Computed values

Q: What does r2SCAN+rVV10 give for W-substituted CaTiO₃ perovskite (1 W replacing Ti, 1 Ca vacancy, 8-f.u. cell) (stress-free P1 structure, lowest-energy arrangement identified) (remark: not checked against measurements)?
A: The maximum displacement of oxygen atoms from their ideal sites is 0.50 Å.